Task: estimate the r²SCAN result for gold in an interstitial position (Au_i) in rhombohedral AlF3.
Answer: gold Bader net charge at a total defect charge of +2 1.28 e, gold Bader net charge at a total defect charge of +1 0.70 e and gold Bader net charge at a total defect charge of 0 0.07 e